First-principles data

| Crystal | Case | Functional | Remark | ΔBE(Zn 2p) relative to the Zn mean in the defect-free film (max of 4 Zn sites) [eV] | Intersite spread in the chemical shift of the Zn 2p photoelectron binding energy (1σ, restricted to the 4 sites where that atom is Zn) [eV] |
|---|---|---|---|---|---|
| amorphous InGaZnO4 of low density (5.53 g/cm³) | nearest metal to an H on metal at an O vacancy holding two H (charge 0) | LAK ΔSCF on r²SCAN geometries | not checked against measurements; a learned potential made the glass; some sites include a lasting rearrangement of the glass | 0.48 | 0.27 |